Simulation summary

r2SCAN+rVV10 gives Bi4Pt3La3 (I-43d) a computed E_gap of 0.00 eV.
r2SCAN, of the electrons alone predicts that SbBO3 (Pc) has a birefringence of 0.109 and an index of refraction (n) of 1.829.
DFT-r2SCAN predicts that VNbK2O6 (Pm) has a magnetization M of 0.00 μB/atom.
Boltzmann equation in r2SCAN gives Sm2O2Te (I4/mmm) (temperature: 300) a κl,avg (300 K, phonon BTE, r2SCAN) of 6.10 W/m-K, a lattice thermal conductivity along the least conductive direction at 300 K (r2SCAN) of 2.48 W/m-K, a r2SCAN anisotropy ratio (max/min) of the lattice thermal conductivity κL at 300 K of 3.2, a mode-averaged phonon linewidth normalized by frequency at 300 K with the r2SCAN meta-GGA of 1.8 % and a fractional contribution of intermode tunnelling to κph at T = 300 K from the phonon Boltzmann equation in r2SCAN of 2 %.
TASK predicts that HgLi2O2 (I4/mmm) has a computed difference between the minimum direct gap and the fundamental gap with the TASK functional of 0.67 eV.
DFT-r2SCAN gives SnMg2GeP4 (I-4) a static relative permittivity of 10.7.
r2SCAN+rVV10 gives ZrHfLiCsS5 (Cm) a static relative permittivity of 15.5.
rev-vdW-DF2 gives TaSiSb (P4/nmm) a volume per atom of 18.3 Å³ per atom.